DFT results

[DFT (r2SCAN)] dangling bond on a twofold-coordinated N atom (two Si neighbors) close to the SiO2/Si3N4 interface, in the amorphous Si3N4, 5.1 Å away from interface 1 (remark: one site in one model; the glass itself may hold the carrier; the same calculation in HSE06 missed its lab check): 0/-1 CTL referenced to the VBM of amorphous Si3N4 = 0.74 eV, -1/-3 CTL referenced to the VBM of amorphous Si3N4 = 3.27 eV